Relaxed structures from a DFT study of a Si dangling bond (backed by three O) near the interface of SiO2 on the polar faces of 4H-SiC

They can include metastable forms and reference structures, such as a clean host or a free molecule. Learned potentials proposed many of the starting structures, and made any amorphous part.

A reaction's end (C91H8O63Si120, charge +1, net moment 1 μB), relaxed in r2SCAN:
282
Lattice="11.0972 0 0 -0.4268 11.089 0 -0.8096 0.6209 25.9901" pbc="T T T"
C 4.062 4.636 0.5
C 4.931 1.635 0.64
C 3.17 7.625 0.62
C 7.96 1.04 0.729
C 0.972 5.301 0.721
C 6.158 6.863 0.694
C 8.276 9.027 0.696
C 2.317 10.56 0.749
C 10.85 0.112 0.755
C 1.886 2.382 0.752
C 10.013 3.052 0.776
C 7.033 3.89 0.771
C 9.183 6.066 0.809
C 0.183 8.289 0.795
C 5.303 9.816 0.776
Si 3.624 2.898 1.229
Si 2.754 5.854 1.165
Si 6.596 2.175 1.341
Si 5.739 5.13 1.29
Si 7.854 7.321 1.347
Si 4.877 8.086 1.327
Si 1.895 8.819 1.336
Si 7.032 10.321 1.265
Si 1.459 0.662 1.372
Si 0.605 3.579 1.376
Si 8.737 4.317 1.385
Si -0.225 6.585 1.428
Si 9.983 9.499 1.371
Si 4.033 11.043 1.355
Si 9.632 1.365 1.488
C 2.751 5.844 3.12
C 6.594 2.151 3.229
C 3.62 2.899 3.157
C 5.728 5.112 3.19
C 7.875 7.319 3.229
C 4.878 8.072 3.211
C 1.905 8.806 3.225
C 7.034 10.312 3.186
C 4.034 11.037 3.235
C 1.468 0.669 3.253
C 9.601 1.389 3.323
C 0.618 3.61 3.256
C 8.735 4.356 3.257
C -0.222 6.572 3.282
C 10 9.522 3.253
Si 3.184 1.179 3.85
Si 5.309 3.387 3.836
Si 2.34 4.126 3.815
Si 7.438 5.595 3.849
Si 4.448 6.342 3.818
Si 1.496 7.073 3.845
Si 6.591 8.572 3.831
Si 6.17 0.43 3.854
Si 0.21 1.896 3.913
Si 8.298 2.633 3.884
Si 10.445 4.844 3.886
Si 9.582 7.805 3.882
Si 3.606 9.307 3.858
Si 0.619 10.027 3.873
Si 8.726 10.752 3.892
C 5.312 3.382 5.74
C 2.342 4.127 5.73
C 7.442 5.597 5.743
C 4.454 6.344 5.725
C 1.493 7.075 5.744
C 6.59 8.567 5.733
C 6.17 0.419 5.75
C 3.183 1.175 5.755
C 0.2 1.899 5.79
C 8.297 2.633 5.767
C 10.442 4.851 5.767
C 9.584 7.809 5.767
C 3.607 9.305 5.756
C 0.621 10.031 5.77
C 8.724 10.757 5.775
Si 1.481 0.671 6.398
Si 9.579 1.397 6.382
Si 6.585 2.14 6.373
Si 3.612 2.895 6.381
Si 0.639 3.63 6.377
Si 8.727 4.362 6.369
Si 5.729 5.112 6.357
Si 2.762 5.846 6.377
Si -0.217 6.58 6.367
Si 7.865 7.329 6.359
Si 4.884 8.069 6.366
Si 1.907 8.8 6.384
Si 10.01 9.534 6.394
Si 7.015 10.28 6.39
Si 4.036 11.028 6.384
C 5.727 5.115 8.245
C -0.213 6.586 8.248
C 7.862 7.336 8.239
C 1.479 0.674 8.292
C 9.577 1.396 8.26
C 6.581 2.131 8.261
C 3.613 2.89 8.286
C 0.644 3.632 8.26
C 8.731 4.361 8.252
C 2.759 5.846 8.28
C 4.886 8.068 8.266
C 1.906 8.801 8.279
C 10.011 9.54 8.283
C 7.015 10.284 8.287
C 4.034 11.025 8.286
Si 6.992 3.863 8.838
Si 9.162 6.118 8.827
Si 7.874 0.922 8.914
Si 4.883 1.656 8.935
Si 1.91 2.405 8.923
Si 10.039 3.111 8.851
Si 4.034 4.613 8.915
Si 1.052 5.35 8.908
Si 6.164 6.835 8.887
Si 3.188 7.571 8.913
Si 0.197 8.306 8.9
Si 8.297 9.05 8.901
Si 5.309 9.789 8.917
Si 2.331 10.527 8.913
Si -0.664 11.27 8.907
C 10.05 3.101 10.719
C 6.984 3.854 10.696
C 9.161 6.124 10.681
C 7.877 0.927 10.832
C 1.907 2.414 10.837
C 4.038 4.614 10.83
C 1.05 5.348 10.824
C 6.165 6.834 10.792
C 3.191 7.573 10.826
C 0.192 8.301 10.796
C 8.296 9.05 10.802
C 5.309 9.79 10.828
C 2.325 10.529 10.807
C -0.669 11.28 10.805
C 4.88 1.655 10.872
Si 8.732 4.36 11.11
Si 1.471 0.68 11.415
Si 5.77 5.097 11.393
Si -0.259 6.567 11.398
Si 7.882 7.305 11.391
Si 1.895 8.805 11.422
Si 10.013 9.548 11.401
Si 7.02 10.282 11.441
Si 9.587 1.431 11.454
Si 6.604 2.169 11.452
Si 3.601 2.905 11.499
Si 0.604 3.627 11.459
Si 2.761 5.849 11.452
Si 4.901 8.068 11.459
Si 4.019 11.003 11.477
C 8.737 4.344 12.838
C 1.474 0.683 13.278
C 5.812 5.087 13.292
C -0.286 6.539 13.307
C 7.9 7.277 13.296
C 1.876 8.802 13.304
C 10.015 9.565 13.278
C 7.021 10.281 13.337
C 9.583 1.459 13.441
C 6.619 2.182 13.401
C 0.566 3.633 13.427
C 2.779 5.863 13.368
C 4.918 8.065 13.412
C 4.016 10.986 13.406
C 3.585 2.925 13.477
Si 7.639 5.447 13.807
Si 8.358 2.883 13.892
Si 10.196 4.801 13.86
Si 4.543 6.316 13.903
Si 1.416 7.08 13.901
Si 9.598 7.821 13.855
Si 0.615 10.051 13.898
Si 8.728 10.785 13.936
Si 6.167 0.426 13.958
Si 3.16 1.149 13.972
Si 0.223 1.879 14.003
Si 5.346 3.414 13.965
Si 2.25 4.196 14.046
Si 6.663 8.53 13.97
Si 3.552 9.225 14.035
C 8.72 4.414 15.164
H 1.258 7.145 15.349
O 9.542 7.951 15.493
O 6.057 0.415 15.577
O 2.953 1.035 15.608
O 5.498 3.64 15.636
O 4.769 6.203 15.564
O 6.99 8.547 15.621
O 0.669 10.217 15.55
O 8.724 10.53 15.576
O 0.421 1.667 15.672
O 2.043 4.467 15.684
O 3.33 8.945 15.663
Si 8.494 9.018 16.133
Si 1.525 0.553 16.233
H 8.716 4.449 16.251
Si 5.088 4.929 16.481
Si 6.212 0.722 17.13
H 10.378 1.788 17.083
Si 2.364 5.143 17.122
O 2.405 6.755 17.115
Si 3.049 8.25 17.11
O 7.419 1.773 17.325
O 3.879 4.631 17.483
H 6.436 6.413 17.644
O 4.854 1.405 17.722
O 6.21 5.458 17.691
O 8.763 8.967 17.707
O 1.644 0.428 17.84
O 4.516 8.14 17.8
O 6.076 10.381 17.854
O 10.005 1.604 17.958
O 2.083 9.114 18.074
O 1.48 4.57 18.342
Si 8.572 2.158 18.392
O 8.609 3.794 18.533
Si 5.554 9.058 18.622
O 8.894 6.473 18.712
O 6.755 7.99 18.938
Si 8.393 8.006 18.939
Si 1.469 10.335 18.948
Si 4.547 2.17 19.111
O 3.017 2.629 19.281
O 5.55 3.444 19.26
Si 5.817 5.004 19.437
Si 8.691 5.071 19.516
Si 1.88 3.704 19.672
O 0.057 10.012 19.655
O 8.146 1.452 19.782
O 4.875 9.545 19.985
O 0.536 2.986 20.213
O 7.204 5.244 20.204
O 2.521 10.675 20.159
O 4.989 1.162 20.277
O 8.998 8.617 20.281
O 9.807 4.859 20.64
Si 4.07 10.761 20.677
Si 10.081 9.701 20.828
O 2.446 4.662 20.878
Si 8.659 1.171 21.289
Si -0.507 3.594 21.313
O 9.252 11 21.311
O 9.51 2.486 21.724
O 1.046 6.701 21.744
O -0.248 9.016 22.069
O 7.34 0.94 22.211
Si 1.659 5.262 22.183
O 4.527 10.671 22.22
O 0.421 4.223 22.497
Si 0.191 7.634 22.762
Si 5.621 11.528 23.083
O 9.963 6.787 23.193
O 2.542 5.53 23.504
O 5.212 1.579 23.823
O 1.144 7.92 24.04
O 8.837 4.457 24.087
O 4.097 3.704 24.21
O 9.764 2.031 24.306
O 5.086 5.991 24.303
O 3.937 8.18 24.261
O 6.677 8.25 24.269
O 2.387 10.117 24.323
O 8.706 10.378 24.322
O 6.159 10.654 24.31
O -0.002 11.236 24.322
O 2.618 1.584 24.357
Si 9.588 5.875 24.473
Si 3.684 5.181 24.612
Si 4.067 2.21 24.75
Si 5.323 7.515 24.819
Si 2.444 8.563 24.764
Si 7.319 9.67 24.837
Si 1.497 11.319 24.898
Si 9.633 11.626 24.883
Si 8.799 3.121 25.041
O 7.445 2.14 25.317
O -0.092 5.671 25.278
O 8.542 6.761 25.347
H 0.994 3.015 25.647
H 6.256 4.499 25.666
H -0.647 8.864 25.69
H 4.459 10.447 25.674

A reaction's end (C91H8O63Si120, charge +1, net moment 1 μB), relaxed in r2SCAN:
282
Lattice="11.0972 0 0 -0.4268 11.089 0 -0.8096 0.6209 25.9901" pbc="T T T"
C 4.069 4.637 0.506
C 4.938 1.635 0.638
C 3.176 7.626 0.627
C 7.963 1.042 0.732
C 0.977 5.302 0.724
C 6.163 6.865 0.699
C 8.28 9.031 0.697
C 2.322 10.56 0.75
C 10.855 0.114 0.756
C 1.891 2.383 0.752
C 10.017 3.053 0.776
C 7.037 3.891 0.775
C 9.186 6.068 0.81
C 0.186 8.29 0.797
C 5.308 9.816 0.775
Si 3.63 2.898 1.23
Si 2.758 5.854 1.17
Si 6.6 2.177 1.345
Si 5.745 5.132 1.297
Si 4.882 8.087 1.332
Si 1.898 8.819 1.339
Si 7.036 10.323 1.269
Si 1.464 0.663 1.374
Si 0.61 3.579 1.379
Si 8.74 4.319 1.388
Si -0.222 6.587 1.431
Si 7.858 7.324 1.35
Si 9.987 9.501 1.374
Si 4.037 11.043 1.356
Si 9.636 1.366 1.49
C 2.752 5.844 3.123
C 6.595 2.152 3.232
C 3.621 2.899 3.158
C 5.73 5.113 3.194
C 7.877 7.321 3.231
C 4.879 8.073 3.214
C 1.906 8.806 3.227
C 7.035 10.313 3.188
C 4.036 11.037 3.235
C 1.47 0.669 3.254
C 9.603 1.389 3.325
C 0.62 3.61 3.257
C 8.737 4.357 3.259
C -0.221 6.573 3.284
C 10.001 9.523 3.254
Si 5.31 3.388 3.84
Si 2.341 4.127 3.817
Si 4.449 6.343 3.822
Si 1.497 7.073 3.848
Si 6.592 8.572 3.834
Si 6.171 0.43 3.857
Si 3.185 1.179 3.852
Si 0.211 1.896 3.916
Si 8.299 2.634 3.887
Si 10.446 4.845 3.888
Si 7.439 5.596 3.853
Si 9.582 7.806 3.886
Si 3.607 9.308 3.861
Si 0.619 10.028 3.876
Si 8.727 10.752 3.895
C 5.311 3.382 5.742
C 2.341 4.127 5.731
C 7.44 5.597 5.745
C 4.451 6.345 5.727
C 1.491 7.075 5.746
C 6.588 8.567 5.735
C 6.167 0.419 5.752
C 3.182 1.174 5.756
C 0.199 1.899 5.792
C 8.295 2.633 5.768
C 10.441 4.851 5.768
C 9.583 7.809 5.769
C 3.605 9.305 5.757
C 0.619 10.031 5.772
C 8.722 10.757 5.777
Si 1.479 0.67 6.401
Si 9.577 1.397 6.385
Si 6.583 2.14 6.375
Si 3.61 2.894 6.384
Si 0.637 3.63 6.379
Si 8.725 4.363 6.372
Si 5.727 5.113 6.359
Si 2.76 5.846 6.38
Si -0.219 6.58 6.371
Si 7.862 7.329 6.362
Si 4.882 8.069 6.37
Si 1.905 8.8 6.388
Si 10.008 9.534 6.397
Si 7.013 10.28 6.393
Si 4.034 11.028 6.388
C 5.722 5.115 8.246
C 7.857 7.336 8.241
C 1.474 0.673 8.293
C 9.573 1.396 8.26
C 6.576 2.131 8.261
C 3.608 2.889 8.287
C 0.639 3.632 8.261
C 8.726 4.362 8.252
C 2.754 5.845 8.282
C -0.218 6.585 8.251
C 4.881 8.067 8.268
C 1.902 8.801 8.282
C 10.006 9.539 8.284
C 7.009 10.283 8.288
C 4.029 11.024 8.288
Si 6.987 3.862 8.839
Si 9.157 6.118 8.831
Si 7.869 0.922 8.914
Si 4.877 1.655 8.937
Si 1.903 2.404 8.924
Si 10.034 3.112 8.853
Si 4.028 4.612 8.917
Si 1.047 5.35 8.912
Si 6.159 6.835 8.89
Si 3.183 7.57 8.918
Si 0.192 8.305 8.904
Si 8.291 9.049 8.904
Si 5.303 9.788 8.921
Si 2.325 10.527 8.917
Si -0.669 11.27 8.909
C 10.042 3.102 10.719
C 6.976 3.854 10.695
C 9.153 6.124 10.684
C 7.869 0.927 10.829
C 1.896 2.412 10.835
C 4.029 4.613 10.83
C 1.042 5.348 10.827
C 6.158 6.834 10.794
C 3.184 7.572 10.829
C 0.185 8.3 10.8
C 8.288 9.048 10.803
C 5.3 9.789 10.831
C 2.317 10.529 10.812
C -0.677 11.278 10.806
C 4.871 1.654 10.871
Si 8.723 4.36 11.112
Si 1.461 0.679 11.417
Si 6.596 2.168 11.449
Si 5.761 5.097 11.395
Si -0.267 6.566 11.404
Si 7.873 7.304 11.396
Si 1.887 8.804 11.426
Si 10.005 9.547 11.403
Si 7.013 10.282 11.44
Si 9.578 1.431 11.451
Si 3.589 2.904 11.497
Si 0.596 3.627 11.461
Si 2.754 5.847 11.458
Si 4.892 8.066 11.466
Si 4.011 11.002 11.482
C 8.726 4.345 12.84
C 1.461 0.681 13.282
C 5.801 5.083 13.286
C -0.297 6.539 13.314
C 7.889 7.276 13.303
C 1.866 8.801 13.308
C 10.004 9.563 13.28
C 7.013 10.282 13.333
C 9.571 1.46 13.435
C 6.606 2.18 13.391
C 0.556 3.632 13.43
C 2.77 5.861 13.372
C 4.908 8.061 13.417
C 4.006 10.985 13.414
C 3.566 2.921 13.462
Si 7.622 5.444 13.811
Si 8.343 2.881 13.885
Si 10.186 4.799 13.862
Si 4.536 6.307 13.921
Si 1.409 7.076 13.907
Si 9.585 7.82 13.863
Si 0.605 10.048 13.9
Si 8.719 10.788 13.931
Si 6.161 0.427 13.953
Si 3.147 1.152 13.972
Si 0.208 1.88 14
Si 5.324 3.409 13.954
Si 6.651 8.533 13.974
Si 3.544 9.22 14.041
Si 2.241 4.196 14.054
C 8.712 4.406 15.162
H 1.252 7.144 15.356
O 9.527 7.96 15.502
O 6.08 0.418 15.579
O 2.931 1.044 15.611
O 5.438 3.606 15.602
O 4.758 6.178 15.565
O 6.979 8.585 15.617
O 0.655 10.217 15.553
O 8.723 10.55 15.576
O 0.386 1.661 15.678
O 2.025 4.465 15.69
O 3.317 8.943 15.667
Si 8.48 9.034 16.131
Si 1.506 0.554 16.232
H 8.706 4.454 16.249
Si 5.13 4.913 16.495
H 10.41 2.067 17.004
Si 6.199 0.712 17.131
Si 2.391 5.132 17.127
O 2.397 6.749 17.13
Si 3.054 8.239 17.116
O 7.44 1.756 17.343
O 3.891 4.619 17.48
O 6.339 5.228 17.543
O 4.872 1.46 17.704
O 8.765 9.025 17.707
O 1.611 0.434 17.843
O 4.519 8.142 17.794
O 10.056 2.224 17.901
O 6.036 10.398 17.893
O 2.087 9.123 18.074
Si 8.557 2.212 18.389
O 1.501 4.554 18.356
Si 5.545 9.038 18.642
O 8.202 3.886 18.722
O 9.028 6.58 18.785
Si 1.471 10.339 18.946
Si 6.56 4.535 18.967
O 6.782 8.07 19.019
Si 8.389 8.094 18.956
Si 4.566 2.153 19.129
O 3.048 2.618 19.314
O 5.579 3.397 19.399
Si 1.918 3.704 19.684
Si 8.751 5.275 19.666
H 4.724 5.972 19.688
O 0.057 10.033 19.663
O 8.286 1.429 19.759
O 4.823 9.492 20
O 5.021 1.101 20.245
O 7.196 5.418 20.175
O 2.505 10.688 20.169
O 0.593 2.953 20.256
O 8.996 8.691 20.309
O 9.903 4.836 20.63
Si 4.058 10.729 20.681
O 2.463 4.668 20.892
Si -0.985 9.725 20.86
Si 8.701 1.174 21.313
Si -0.438 3.561 21.352
O 9.32 11.036 21.379
O 9.51 2.519 21.739
O 1.051 6.694 21.755
O -0.216 9.015 22.084
O 7.345 0.947 22.172
Si 1.69 5.268 22.199
O 4.527 10.672 22.225
O 0.459 4.216 22.533
Si 0.203 7.628 22.777
Si 5.628 11.534 23.069
O 9.966 6.781 23.19
O 2.564 5.551 23.517
O 5.228 1.592 23.81
O 8.844 4.456 24.084
O 1.149 7.907 24.057
O 4.096 3.705 24.211
O 9.762 2.028 24.304
O 5.104 5.989 24.315
O 3.942 8.176 24.266
O 6.68 8.258 24.272
O 2.385 10.108 24.323
O 8.719 10.374 24.325
O 6.182 10.669 24.293
O 0.006 11.245 24.321
O 2.635 1.575 24.352
Si 9.59 5.875 24.477
Si 3.701 5.184 24.623
Si 4.079 2.21 24.747
Si 5.331 7.516 24.825
Si 2.451 8.558 24.774
Si 7.326 9.675 24.838
Si 1.505 11.317 24.9
Si 9.64 11.626 24.887
Si 8.801 3.121 25.045
O 7.447 2.143 25.32
O -0.089 5.673 25.28
O 8.542 6.76 25.347
H 1 3.015 25.647
H 6.26 4.501 25.671
H -0.644 8.866 25.692
H 4.465 10.446 25.673

A reaction's end (C91H8O63Si120, charge +1, net moment 1 μB), relaxed in r2SCAN:
282
Lattice="11.0972 0 0 -0.4268 11.089 0 -0.8096 0.6209 25.9901" pbc="T T T"
C 4.058 4.642 0.503
C 4.927 1.642 0.642
C 3.167 7.63 0.623
C 7.957 1.046 0.73
C 0.969 5.306 0.723
C 6.155 6.868 0.696
C 8.274 9.031 0.697
C 10.847 0.115 0.759
C 1.882 2.386 0.754
C 10.01 3.057 0.779
C 7.03 3.895 0.772
C 9.179 6.071 0.812
C 0.179 8.293 0.797
C 5.3 9.821 0.778
C 2.314 10.564 0.752
Si 3.62 2.904 1.234
Si 2.75 5.859 1.17
Si 6.593 2.18 1.344
Si 5.737 5.135 1.294
Si 4.874 8.09 1.331
Si 1.891 8.822 1.34
Si 7.03 10.325 1.268
Si 1.456 0.666 1.376
Si 0.603 3.583 1.38
Si 8.734 4.322 1.389
Si -0.229 6.589 1.432
Si 7.851 7.325 1.351
Si 9.981 9.503 1.375
Si 4.03 11.047 1.358
Si 9.629 1.369 1.491
C 2.747 5.847 3.122
C 6.591 2.154 3.23
C 3.617 2.902 3.159
C 5.726 5.115 3.192
C 7.872 7.322 3.231
C 4.875 8.075 3.213
C 1.902 8.808 3.227
C 7.031 10.314 3.187
C 4.031 11.039 3.236
C 1.465 0.671 3.255
C 9.599 1.391 3.325
C 0.616 3.612 3.257
C 8.732 4.358 3.26
C -0.225 6.575 3.285
C 9.997 9.524 3.255
Si 5.307 3.389 3.839
Si 2.337 4.129 3.818
Si 4.445 6.344 3.821
Si 1.493 7.075 3.848
Si 6.589 8.574 3.834
Si 6.168 0.431 3.857
Si 3.181 1.181 3.853
Si 0.207 1.898 3.916
Si 8.295 2.635 3.887
Si 10.442 4.847 3.889
Si 7.436 5.597 3.852
Si 9.579 7.807 3.886
Si 3.603 9.309 3.861
Si 0.616 10.029 3.877
Si 8.723 10.754 3.895
C 5.31 3.382 5.741
C 2.34 4.127 5.732
C 7.44 5.597 5.745
C 4.451 6.345 5.727
C 1.49 7.075 5.746
C 6.587 8.567 5.735
C 6.167 0.419 5.751
C 3.181 1.175 5.757
C 0.198 1.899 5.792
C 8.294 2.633 5.768
C 10.44 4.851 5.769
C 9.582 7.809 5.769
C 3.604 9.305 5.757
C 0.619 10.031 5.772
C 8.722 10.757 5.777
Si 1.479 0.67 6.401
Si 9.577 1.397 6.385
Si 6.583 2.139 6.375
Si 3.61 2.894 6.383
Si 0.637 3.63 6.38
Si 8.725 4.363 6.372
Si 5.727 5.112 6.359
Si 2.76 5.846 6.38
Si -0.219 6.58 6.371
Si 7.862 7.329 6.362
Si 4.882 8.068 6.369
Si 1.905 8.8 6.388
Si 10.008 9.534 6.398
Si 7.013 10.279 6.393
Si 4.034 11.027 6.387
C 5.724 5.114 8.245
C 7.86 7.334 8.241
C 1.476 0.672 8.294
C 9.575 1.394 8.261
C 6.579 2.129 8.261
C 3.61 2.888 8.286
C 0.642 3.63 8.261
C 8.729 4.36 8.253
C 2.756 5.844 8.282
C -0.215 6.584 8.251
C 4.884 8.066 8.267
C 1.904 8.799 8.282
C 10.009 9.538 8.285
C 7.012 10.282 8.288
C 4.032 11.022 8.287
Si 6.991 3.861 8.839
Si 9.16 6.117 8.831
Si 7.872 0.92 8.915
Si 4.881 1.653 8.936
Si 1.906 2.403 8.925
Si 10.038 3.109 8.854
Si 4.031 4.611 8.916
Si 1.05 5.348 8.912
Si 6.162 6.833 8.889
Si 3.186 7.568 8.917
Si 0.195 8.303 8.904
Si 8.295 9.048 8.904
Si 5.306 9.786 8.92
Si 2.329 10.525 8.917
Si -0.666 11.268 8.91
C 10.05 3.098 10.721
C 6.983 3.85 10.695
C 9.159 6.121 10.683
C 7.877 0.923 10.829
C 1.903 2.41 10.836
C 4.035 4.61 10.828
C 1.048 5.344 10.828
C 6.163 6.831 10.792
C 3.189 7.569 10.828
C 0.191 8.297 10.8
C 8.294 9.046 10.803
C 5.307 9.785 10.83
C 2.323 10.525 10.811
C -0.671 11.275 10.807
C 4.878 1.651 10.869
Si 8.73 4.357 11.111
Si 1.468 0.676 11.418
Si 6.604 2.164 11.448
Si 5.768 5.093 11.393
Si -0.261 6.564 11.405
Si 7.879 7.301 11.395
Si 1.893 8.8 11.426
Si 10.011 9.544 11.405
Si 7.019 10.279 11.44
Si 9.585 1.427 11.456
Si 3.598 2.9 11.494
Si 0.603 3.623 11.465
Si 2.76 5.844 11.457
Si 4.898 8.061 11.464
Si 4.019 10.999 11.479
C 8.737 4.34 12.838
C 1.471 0.677 13.283
C 5.81 5.079 13.284
C -0.29 6.535 13.314
C 7.896 7.272 13.299
C 1.875 8.795 13.308
C 10.013 9.559 13.282
C 7.02 10.278 13.334
C 9.581 1.455 13.442
C 6.617 2.174 13.389
C 0.567 3.628 13.439
C 2.779 5.856 13.37
C 4.915 8.054 13.417
C 4.017 10.98 13.409
C 3.581 2.915 13.458
Si 7.633 5.44 13.809
Si 8.353 2.879 13.889
Si 10.192 4.795 13.866
Si 4.545 6.299 13.921
Si 1.416 7.07 13.907
Si 9.592 7.816 13.863
Si 0.615 10.043 13.899
Si 8.726 10.781 13.937
Si 6.17 0.424 13.955
Si 3.159 1.146 13.965
Si 0.219 1.874 14.011
Si 5.339 3.403 13.95
Si 2.26 4.188 14.047
Si 6.657 8.527 13.97
Si 3.554 9.217 14.036
C 8.71 4.407 15.163
H 1.262 7.133 15.357
O 9.53 7.952 15.501
O 6.079 0.418 15.583
O 2.957 1.037 15.605
O 5.467 3.595 15.603
O 4.767 6.156 15.568
O 6.974 8.572 15.613
O 0.676 10.207 15.553
O 8.724 10.531 15.578
O 0.412 1.651 15.684
O 2.095 4.446 15.692
O 3.336 8.952 15.667
Si 8.475 9.017 16.134
Si 1.532 0.546 16.226
H 8.693 4.45 16.248
Si 5.177 4.899 16.494
Si 6.221 0.739 17.129
H 10.381 1.644 17.144
Si 2.431 5.136 17.117
O 2.454 6.746 17.112
Si 3.075 8.249 17.112
O 7.416 1.802 17.354
O 3.934 4.603 17.513
O 6.324 5.234 17.608
O 4.86 1.485 17.687
O 8.723 8.98 17.712
O 1.664 0.425 17.836
O 4.535 8.163 17.805
O 6.039 10.424 17.91
O 9.984 1.478 18.015
O 2.092 9.102 18.081
O 1.504 4.595 18.33
Si 8.599 2.169 18.394
O 8.743 3.794 18.491
O 8.922 6.492 18.708
Si 5.559 9.059 18.654
Si 8.379 8.008 18.942
Si 1.469 10.324 18.94
Si 4.469 2.127 19.094
O 6.758 8.04 19.054
Si 5.892 5.16 19.181
O 2.994 2.658 19.294
O 5.551 3.424 19.482
Si 8.724 5.082 19.472
Si 1.859 3.756 19.674
O 0.059 10.018 19.652
O 8.071 1.601 19.829
O 4.841 9.526 20.013
H 6.26 3.061 20.052
O 7.209 5.171 20.116
O 4.981 1.142 20.241
O 0.521 3.027 20.209
O 2.507 10.694 20.16
O 9.031 8.597 20.278
O 9.782 4.874 20.658
Si 4.05 10.744 20.689
Si 10.074 9.708 20.814
O 2.435 4.697 20.882
O 9.21 11.014 21.241
Si 8.651 1.203 21.3
Si -0.514 3.623 21.326
O 1.033 6.735 21.748
O 9.534 2.488 21.75
O -0.263 9.057 22.083
O 7.325 0.976 22.216
Si 1.651 5.3 22.191
O 4.512 10.708 22.229
O 0.42 4.253 22.503
Si 0.174 7.667 22.768
Si 5.615 11.547 23.1
O 9.953 6.809 23.2
O 2.539 5.563 23.507
O 5.213 1.605 23.833
O 1.131 7.942 24.045
O 8.84 4.464 24.086
O 4.067 3.713 24.204
O 9.767 2.038 24.314
O 5.083 5.994 24.307
O 3.931 8.183 24.262
O 6.67 8.259 24.269
O 2.39 10.125 24.327
O 8.699 10.39 24.318
O 6.157 10.662 24.31
O -0.005 11.238 24.325
O 2.614 1.586 24.357
Si 9.584 5.887 24.474
Si 3.676 5.194 24.616
Si 4.055 2.224 24.757
Si 5.319 7.519 24.821
Si 2.44 8.57 24.768
Si 7.316 9.675 24.839
Si 1.494 11.322 24.903
Si 9.631 11.632 24.89
Si 8.8 3.129 25.046
O 7.446 2.146 25.317
O -0.095 5.682 25.279
O 8.533 6.764 25.35
H 0.992 3.018 25.649
H 6.254 4.505 25.668
H -0.65 8.867 25.692
H 4.455 10.45 25.676
